DFT results

Compound, Space group, Case, Functional, Result
Na2Sn(C2O4)2, C2/c, "temperature: 300, mass of: Sn, mass: 23.0", "Boltzmann equation in r2SCAN, with Sn's mass set to 23", "r2SCAN Boltzmann-transport lattice thermal conductivity κ_lat at room temperature, averaged over x, y and z, with the mass of one element artificially changed 1.03 W/m-K; phonon thermal conductivity κ_ph in the highest-κ direction at room temperature, from the Boltzmann equation with r2SCAN and a modified mass for one element 1.32 W/m-K; lowest directional κ_L at room temperature (r2SCAN, phonon BTE, mass of one element altered) 0.83 W/m-K; ratio of κ_ph along the most conductive direction to that along the least conductive at room temperature with one element assigned a different mass (Boltzmann transport, r²SCAN meta-GGA) 1.59; direction-averaged κ_L at room temperature without isotope scattering (r2SCAN phonon BTE, modified atomic mass for one element) 1.03 W/m-K; average frequency-normalised phonon broadening at room temperature from Boltzmann transport in r2SCAN with a modified mass for one element 7.35 %"
Cu3GeS4, I-42m, -, r2SCAN meta-GGA, heat of formation -0.43 eV/atom
Rh4MgSc3, Im-3m, -, r2SCAN meta-GGA, bulk modulus K 145 GPa
Sn2Zr, Fddd, -, "the Boltzmann equation for a metal (r2SCAN, scaled by Ziman's formula, with PBEsol's spin-orbit correction)", "ρ_ph(77 K) from Ziman's formula (r2SCAN, with any SOC correction) 2.81 micro-ohm cm"
Mn2Sc, Cmcm, -, "r2SCAN, with independent particles", optical constant k of the film at 193 nm 1.77; film n at 193 nm 1.01; thickness for OD 3 at 193 nm 64 nm
Si2BP, I-42d, (101) facet, r2SCAN+rVV10, E_surf 1.97 J/m2
La3ScSe6, R-3, -, r2SCAN+rVV10, heat of formation -2.19 eV/atom
AgZn2GaSe4, I-42m, -, HSE06 hybrid DFT, calculated min. direct gap 1.84 eV; calculated band-gap energy (incl. SOC) 1.74 eV